Calculations on As(In) in InN (indium mononitride) (charge state +2, free-carrier scattering neglected, directionally averaged) with r2SCAN + T-matrix and Boltzmann transport (remark: this method missed its lab check on dopants that give free carriers; the defect's scattering is probably a little low) yield a κL at room temperature with 1 × 10¹⁷ defects/cm³ of 118 W/m·K, a phonon thermal conductivity at room temperature and a defect density of 1 × 10¹⁸ cm⁻³ of 115 W/m·K, a κL at room temperature with 1 × 10¹⁹ defects/cm³ of 101 W/m·K, a κ_latt(300 K) at a defect concentration of 1×10²⁰ cm⁻³ of 63.1 W/m·K and a κ_lat(300 K) at a defect concentration of 1×10²¹ cm⁻³ of 26.9 W/m·K.
Calculations on gaseous SiFClI2⁻ (doublet, anion of: chlorofluorodiiodosilane) with ωB97X-D3(BJ) yield a Hirshfeld spin population ρ_spin(Cl) of 0.05 and an integrated spin density on each I atom (Hirshfeld partitioning) of 0.27.
Calculations on the O–Zr pair (neutral atoms, isolated) (energy: CM frame, scattering: classical, potential: repulsive part, state: lowest found) with scalar-relativistic CCSD(T) (remark: not checked against measurements; less sure, as one determinant describes the pair poorly) yield a σm at 300 eV of 1.59 Å² and a σm at 1000 eV of 0.787 Å².
Calculations on Hf adatom on free-standing graphene with a H-passivated six-atom pore (one ring missing), one H on each of the 6 rim atoms with RPBE on r2SCAN+rVV10 geometries (remark: not checked against measurements; a trap on the path costs more to leave) yield a trans-sheet penetration energy barrier measured from the as-landed position of 0.81 eV.
Calculations on Nᵢ in ceria (ceric oxide) (Fm3̄m, #225) with HSE06 (remark: a lower state may be missing; a further charge may be stable; this method missed its lab check) yield a most positive thermodynamically stable charge state of 3 e and a lowest stable net charge of -1 e.
With RPBE//rev-vdW-DF2, we obtain for HI adsorbed on the Mo(110) surface precovered with 6.2 × 10^14 I atoms/cm² (surface cell area 1.12 nm²) (remark: the same calculation in rev-vdW-DF2 missed its lab check on clean surfaces; an adsorbed state may be short-lived) a change in adsorbate binding energy from the clean surface (positive = weakened, negative = strengthened) of 0.94 eV.
With transition-state theory on ωB97M-V//r2SCAN+rVV10, we obtain for the reaction [C5H7O2]* + Ru(EtCp)(NC4H4) → EtCp* + [C5H7O2]Ru(NC4H4) (Ru(EtCp)(NC4H4) = (ethylcyclopentadienyl)(pyrrolyl)ruthenium) at a full inhibitor layer of acetylacetone (enol) (bound by Hacac + NH2* → C5H7O2* + NH3; 3.4 per nm²) on amorphous Si₃N₄ surface with 4.3 NH₂ nm⁻² and 4.3 NH nm⁻² (A = 1.16 nm², P = 10 Pa) (remark: not checked against measurements; from a constrained structure, not a true saddle; its edge-sharing tetrahedra may be unusually reactive; one patch of a glass that a learned potential made; the final products' energy is unknown; the slab has a lower form; with estimated vibrations) a log10 of net reaction events per site per second at 150 °C, disregarding competing reactions of -85.5, a log10 of net reaction events per site per second at 250 °C, disregarding competing reactions of -69.5 and a log10 of net reaction events per site per second at 350 °C, disregarding competing reactions of -58.6.
Calculations on the Ar–Cs pair (neutral atoms, isolated) (most stable electronic state found) with scalar-relativistic r2SCAN yield a highest occupied one-electron energy level at an internuclear separation of 0.6 Å of -3.28 eV, a highest occupied one-electron energy level at an internuclear separation of 0.7 Å of -3.51 eV, a highest occupied one-electron energy level at an internuclear separation of 0.8 Å of -3.99 eV, a highest occupied one-electron energy level at an internuclear separation of 0.9 Å of -3.25 eV, a highest occupied one-electron energy level at an internuclear separation of 1 Å of -2.14 eV and a highest occupied one-electron energy level at an internuclear separation of 1.1 Å of -2.72 eV.
Calculations on an O atom (bonded to 1 In, 1 Ga and 1 Zn; 2.67 Å from the defect) at interstitial H (charge -1; as H on metal; nearest metals Zn at 1.6 Å, Zn at 1.7 Å, In at 3.3 Å, Zn at 3.4 Å and Zn at 3.4 Å) in low-density a-InGaZnO₄ (ρ = 5.24 g/cm³) with HSE06 on r2SCAN geometries (remark: such values missed their lab check; a learned potential made the glass; usually not the lowest form at this charge) yield a ¹⁷O QCC (C_Q) of 5.02 MHz.
With r2SCAN+rVV10, we obtain for Sn(S) in 3R-moly disulfide (substitutional site 3a, coordination number 3 with Mo ligands, mean bond length at the site 2.40 Å) (remark: this charge state isn't settled) a Bader charge of the Sn atom in charge state +1 of 0.78 e and a Bader charge of the Sn atom in charge state 0 of 0.64 e.
With r2SCAN+rVV10, we obtain for non-polar orthorhombic (Pbcn) HfO2 with Sr on 6.25% of the cation sites and compensating vacancies on 3.12% of the O sites, with the dopants filling adjacent cation planes in turn, normal to the polar phase's b axis (variable-cell relaxation to zero stress, Hf₃₀Sr₂O₆₂ supercell) a cell volume normalised by the number of cation sites of 36.53 Å^3.
With r2SCAN on PBEsol geometries, we obtain for randomly distributed Si vacancies in MoSi₂ (moly disilicide) (I4/mmm, #139) (3.2 defects per 100 lattice sites, i.e. 5% of the Si sublattice) an approximate Mo share of the projected DOS at the Fermi level of 94 % and an approximate Si share of the projected DOS at the Fermi level of 6 %.
Calculations on the electron-induced loss of a singly charged fluorine cation from gas-phase WOF₂ leaving neutral WOF and 2 free electrons with B2GP-PLYP-D3(BJ)//ωB97X-D3(BJ) (remark: not checked against measurements) yield an Eth (thermochemical, 0 K) of 23.57 eV.
With r2SCAN on r2SCAN+rVV10 geometries, we obtain for a surface O atom (bonded to Si, and to Mo of the adsorbate; 0.1 Å above the adsorbate-free surface's top heavy atom) beside the adsorbed product of the step O-MoOCl3* + NH3 → O-MoOCl2(NH2)* + HCl (earlier: MoOCl4 binds at O-H and loses Cl as HCl) on low-cristobalite SiO₂ (101) facet terminated by single silanols at 4.9/nm² (adsorbate coverage of 0.61 per nm²) (remark: the product may have lower forms) an O Bader charge (ground state) of -1.34 e and a final-state partial charge on O from Bader analysis, including the charge of the core hole of -0.81 e.
With r2SCAN + a Boltzmann size-effect model, we obtain for In₃Ni₂ (P3̄m1, #164) ((101̄0) single crystal, in-plane transport perpendicular to [1̄21̄0], fully diffuse surface scattering (p = 0)) (remark: not checked against measurements; its bulk resistivity comes from a calculation that missed its lab check) a square-wire resistivity at 295 K and 5 nm linewidth of 31.9 μΩ-cm, a square-wire resistivity at 295 K and 10 nm linewidth of 22.0 μΩ-cm and a square-wire resistivity at 295 K and 20 nm linewidth of 16.2 μΩ-cm.
Calculations on the gas-phase dissociative electron attachment e⁻ + C2H5I → CH2ICH2⁻ (as loosely held pieces) + H (parent molecule: iodoethane) with B2GP-PLYP-D3(BJ)//ωB97X-D3(BJ) (remark: not checked against measurements) yield an Eth (thermochemical, 0 K) of 0.74 eV.
Calculations on the gas-phase reaction TeF2 + NH3 → TeF(NH2) + HF with transition-state theory on ωB97M-V//PBE0-D3(BJ) (remark: not checked against measurements; the barrier from the reactants' complex may be much higher) yield a log10 of the reaction frequency per molecule (s⁻¹) in 100 Pa of co-reactant at 200 °C of -5.0, a log10 of the reaction frequency per molecule (s⁻¹) in 100 Pa of co-reactant at 300 °C of -3.7 and a log10 of the reaction frequency per molecule (s⁻¹) in 100 Pa of co-reactant at 400 °C of -2.8.
With HISS + one-dimensional multiphonon theory with HSE06 coupling, we obtain for Be(Si) in 4H-carborundum (h configuration on the Si sublattice, M(q = 0) = 2 μ_B, M(q = -1) = 1 μ_B) (remark: the spin is unsure; the carrier changes its orbital on the way; from an extrapolated curve; near or past the s-wave limit, so it only shows fast capture; such values missed their lab check badly, and real capture can be far faster) a hole capture cross-section σp at room temperature via direct multiphonon emission, defect charge q = -1 before capture of 1.9e-12 cm².
With HSE06, we obtain for interstitial Co (Coᵢ) diffusion in monoclinic hafnium(IV) oxide (P2₁/c, #14) (path: the lowest for long-range travel along one line, charge +2) (remark: a change of spin could lower the barrier; a rival form or path lies close; the supercell may bias an open shell's anisotropy; not checked against measurements) a strain derivative of the migration barrier for biaxial strain in the (001) plane (tensile positive) of -59 meV/% and a strain derivative of the migration barrier for uniaxial stress along [100] (tensile strain positive) of -18 meV/%.
Calculations on the Cr_W-V_Se defect pair in a free-standing 2H-WSe₂ monolayer with r2SCAN+rVV10 (remark: not checked against measurements) yield a formation energy when neutral (from bcc Cr, bcc W and solid Se) of 3.37 eV.
With ωB97X-D3(BJ), we obtain for the pre-reaction complex of the gas-phase ligand exchange Ti(CH₃)Cl₃ + BH₃ → TiHCl₃ + BH₂CH₃ (singlet state) a S − S(separated reactants) at 298 K and 1 bar of -152.1 J/(mol K), a length of the additional Ti-B bond between the two reactants of 2.25 angstrom, a Mayer bond order for the additional inter-reactant Ti-B bond of 0.43, a length of the additional Ti-H bond between the two reactants of 2.01 angstrom, a Mayer bond order for the additional inter-reactant Ti-H bond of 0.24 and a length of the additional Cl-B bond between the two reactants of 1.91 angstrom.
Calculations on gaseous CHF2CN (name: difluoroacetonitrile) with ωB97M-V//ωB97X-D3(BJ) yield an energy of the relaxed cation relative to the cation at the neutral geometry of -0.42 eV.
With RPBE//rev-vdW-DF2, we obtain for cyclo[C(CH3)(SiCl2)CHCHCHCH] adsorbed on Sc/Si-terminated ScSi(010) (axes c < a < b) (remark: the same calculation in rev-vdW-DF2 missed its lab check; some starts fell apart, so it may be short-lived) a formation energy relative to CH₄(g), SiH₄(g), HCl(g) and H₂(g) of 5.08 eV.
With HSE06, we obtain for Sb(Si) in Si₂N₂O (disilicon dinitride oxide) (Cmc2₁, #36) (charge 0, spin 1/2, about C1 symmetry, nucleus: Sb with 1 O at 1.98 Å and 3 N at 1.99 to 2.02 Å, part of the defect and with the most spin) (remark: the isotropic part lacks core polarization) an A(¹²¹Sb) principal value (smallest in magnitude) of 8750 MHz, an A(¹²¹Sb) principal value (second largest in magnitude) of 8840 MHz and an antimony-121 hyperfine interaction principal value of greatest magnitude of 9253 MHz.
With HSE06-D3(BJ)//r2SCAN+rVV10, we obtain for the reaction O-H* + O-SiH2(NEt2)* → (O)2SiH2* + HNEt2 (later ligand exchange; following O-H* + SiH2(NEt2)2 → O-SiH2(NEt2)* + HNEt2; the grafted Si is bonded to one O of the surface) on hydroxylated α-Al2O3(0001), with 15.3 bridging OH per nm² (1.37 nm² cell) (remark: r2SCAN+rVV10 missed its lab check on barriers; a higher saddle may lie on the way) an activation energy of 0.81 eV and a barrier for the back reaction of the adsorbed products of 0.32 eV.
With RPBE//r2SCAN+rVV10, we obtain for the removal of one surface atom as TiCl3(g) on TiN(111), with a full layer of O in the places of the next N, after adsorbing 12.9 Cl per nm² (0.93 nm² surface cell) (remark: not checked against measurements; a rebuilt layer, which a real surface needn't reach; an upper bound) a removal energy at the easiest site found, with any ligands taken from the surface of 1.64 eV.
Calculations on one Ne atom in F-doped silicon oxide (SiOF) with 7 at.% F (amorphous Si₃₆F₈O₆₈ model) (static geometry at the minimum-energy site of one simulation cell, centre 3.19 Å from the closest atom of the guest-free glass, closest contact Ne···O = 3.19 Å) with r2SCAN+rVV10 (remark: the glass is a bond-switching model) yield a net Bader charge of the neon atom of -0.01 e, a maximum atomic displacement of the glass of 0.01 angstrom and a strain energy stored in the glass of 0.00 eV.
Calculations on wurtzite Al₀.₇₅Sc₀.₂₅N:Hf with 6.25% cation-site substitution and 2.08% of cation sites vacant for charge compensation ((0001) film, 0% epitaxial strain, one Al₃₂Sc₁₂Hf₃N₄₈ SQS supercell) with HSE06 on r2SCAN+rVV10 geometries (remark: this method missed its lab check) yield a calculated E_gap (counting any defect levels) of 3.69 eV.
With LDA, we obtain for wurtzite-type ZnO (relaxed lattice, no epitaxial constraint) (remark: the same calculation in r2SCAN+rVV10 missed its lab check) an ε∞,⊥ of 5.06 and an ε∞,∥ of 5.11.
Calculations on 2H-WS2 (P63/mmc) with Nb on 3.12% of the W sites (5.7×10²⁰ cm⁻³) (bulk layered crystal, periodic array of neutral dopants, at the undoped r2SCAN+rVV10 lattice, no spin-orbit coupling) with r2SCAN on r2SCAN+rVV10 geometries (remark: not checked against measurements) yield a number of valence-band holes per acceptor of 1.
With rev-vdW-DF2, we obtain for an ordered monolayer of the alkyne C20H38 (R-C≡CH → RCC* + ½ H2, R = octadecyl) on Cu(100) (clean surface) (2-molecule cell, 5.26 molecules/nm²) a number of gauche defects in the tails of 0 per cell, a ⟨N_bonds⟩ (molecule–surface) of 5.5 per molecule and an average distance from the adsorbate's C to the surface Cu atoms it is bonded to of 2.11 angstrom.
With PW6B95-D3(BJ)//ωB97X-D3(BJ), we obtain for the gas-phase reaction Ni(tmeda)Cl₂ + AlH₃ → NiH(tmeda)Cl + AlH₂Cl (tmeda: tetramethylethylenediamine) (remark: not checked against measurements; a ground state's spin is unsure) a ΔrH(298 K) of 8.0 kJ/mol.